Computed values

r²SCAN run on Zr21Lu6C26 (space group I4mm, tetragonal) finished: ΔEf = -0.87 eV per atom
HSE06 run on Mo3Zn2O8 (space group P6_3mc, hexagonal), treated as non-magnetic finished: ΔEf = -1.84 eV per atom
r²SCAN run on Al5BeIr8K2Ge2 (space group I4/mmm, tetragonal) finished: ΔEf = -0.72 eV per atom
r²SCAN run on Ga3Sc2Dy3O12 (space group I4_1/acd, tetragonal) finished: ΔEf = -3.15 eV per atom